At the r2SCAN meta-GGA level, Co substituting for Au in Nb3Au2 in I4/mmm (10% Co) shows a lattice parameter a of 3.381 Å, a unit-cell parameter c of 15.27 Å, an avg. dopant–NN distance (14 neighbors) of 2.981 Å and a change in average atomic volume of -1.274 %. At the HSE06 hybrid DFT level, the neutral Fe vacancy (site 1 of 3) in B6 Fe5 Ni1 in Amm2 (cell size N$_{atoms}$ = 36) shows a density of states within about 0.4 eV of the Fermi energy of 0.229 states/eV per atom, a degree of spin polarisation around E$_F$ of -21.24 %, a total magnetization of the cell of 28.09 μB and a max. atomic spin moment m$_s$ of 2.372 μB. According to DFT (PBEsol), a Pb3 S1 Se2(010) slab in C2/c (t$_{film}$ = 12.8 Å) has a specific surface energy of 0.40 J/m2. According to PET-OMat-S (machine-learned potential), the neutral B vacancy in B1 Nb1 V1 in I4/mmm (relative to the pure elements, supercell of 30 atoms) has a defect formation energy of 3.06 eV. At the r2SCAN meta-GGA level, Co2 O7 P2 in P2$_1$/c (remark: not the ground state) shows a calculated VBM–CBM gap of 1.69 eV. At the HSE06 hybrid DFT level, a Fe1 Hf1 Mg1 Sc1(110) slab in P4mm (t$_{film}$ = 8.6 Å) shows a density of states within about 0.2 eV of the Fermi energy of 0.446 states/eV per atom. According to SCAN+rVV10, LuScB2O6 in R-3 has an atomic volume of 10.5 Å³/atom. At the DFT (PBEsol) level, a Nb3 Ni2(110) slab in I4/mmm (t$_{film}$ = 9.0 Å) shows a specific surface energy of 2.29 J/m2. At the HSE06 hybrid DFT level, ordered ZnS$_{0.25}$Se$_{0.75}$ in Cm shows a formation energy of -0.89 eV atom⁻¹. At the r2SCAN meta-GGA level, Au3 In1 Mg4 in R$\bar{3}$m shows a lattice parameter a of 4.709 Å, a unit-cell parameter c of 23.16 Å, a theoretical density of 8.994 g/cm³, an average nearest-neighbor distance of 2.800 Å and a minimum interatomic distance of 2.727 Å. According to r2SCAN meta-GGA, a neutral La self-interstitial in Ca1 Ge2 La1 Ni4 in P$\bar{6}$m2 (relative to the pure elements, supercell of 32 atoms) has a defect formation energy of 1.72 eV. At the r2SCAN meta-GGA level, Ir3 Ti1 in P6$_3$/mmc shows a formation energy of -0.73 eV atom⁻¹.